First-principles data

| crystal | system | functional | remark | lowest harmonic normal-mode frequency within the band [cm-1] | ω_harm (highest mode of the band) [cm-1] | harmonic IR band position for out-of-plane polarization [cm-1] | harmonic wavenumber ν̃ probed by an in-plane electric field [cm-1] |
|---|---|---|---|---|---|---|---|
| amorphous SiO₂ surface model (OH coverage = 4.1 nm⁻²) | band of the bend of OH bonded to Si (mixed with the Si-O stretch of OH bonded to Si; motion of the slab's own bonds; the 3rd highest in wavenumber of 3 such; 2 modes per cell) at the reacting site before the step O-H* + SiMe3(NC4H8) → O-SiMe2(NC4H8)* + CH4, slab model with a cell area of 1.5 nm² | r2SCAN+rVV10 | such values missed their lab check in r2SCAN+rVV10; one small patch, and a learned potential made the glass | 846 | 878 | 853 | 863 |